First-principles data

- Mg3AgZn2 (P4/mmm): r2SCAN reflectance at a wavelength of 450 nm 88 %, reflectance at a wavelength of 550 nm 83 %, reflectance at a wavelength of 633 nm 86 %, reflectance at a wavelength of 650 nm 86 %
- La4SiSe2S (P2/m): r²SCAN+rVV10 reflectance at a wavelength of 450 nm 25 %, reflectance at a wavelength of 550 nm 25 %, reflectance at a wavelength of 633 nm 28 %, reflectance at a wavelength of 650 nm 29 %